Simulation summary

| Compound | Space group | Theory | Unscreened Drude plasma energy [eV] | Minimum unscreened plasma energy over polarizations [eV] | Lowest plasmon excitation energy [eV] | Solar absorptivity of the opaque material [%] | Luminous transmittance of a 10 nm thick film [%] | Width of the hyperbolic region [eV] |
|---|---|---|---|---|---|---|---|---|
| hexagonal CeNiGa | P-62m, No. 189 | DFT-r2SCAN | 2.05 | 1.58 | 14.37 | 43 | 21 | 0.00 |
| tetragonal BaMnRuAs2 | I-4m2, No. 119 | DFT-r2SCAN | 3.43 | 2.54 | 12.83 | 56 | 38 | 0.00 |